compound  symmetry  system  functional  result
Mo₂N  I4₁/amd, No. 141  Osᵢ  r2SCAN  Bader charge on Os -0.79 e; local magnetic moment on Os 0 Bohr magnetons; relaxation volume ΔV_rel 22.7 Å³; nearest Os–Mo separation 2.32 Å; nearest Os–N separation 2.76 Å
Mo₃Si  Pm3̄n, No. 223  Os diffusing by the vacancy mechanism, on the Mo sublattice, in a pair with one Mo vacancy  r2SCAN  Bader charge of Os in the lowest-energy configuration -0.82 e; magnetic moment of Os in the lowest-energy state 0 Bohr magnetons; ground-state relaxation volume -7.9 Å³; closest Os-Mo contact in the lowest-energy structure 2.53 Å; closest Os-Si contact in the lowest-energy structure 2.57 Å
NbC  Fm-3m  Os on C's site  r2SCAN  Bader charge on Os -1.34 e; local magnetic moment on Os 0 Bohr magnetons; relaxation volume ΔV_rel 14.3 Å³; nearest Os–Nb separation 2.44 Å
NbN  P6̄m2, No. 187  Os_N  r2SCAN  Bader charge on Os -1.08 e; local magnetic moment on Os 0 Bohr magnetons; relaxation volume ΔV_rel 17.7 Å³; nearest Os–Nb separation 2.32 Å; nearest Os–N separation 2.60 Å